Pb4SnSe3Te2 [R3m]
functional: DFT (LDA)
remark: doubtful: the gap is so narrow that the bands may be inverted
mean electron mass: 0.11 m_e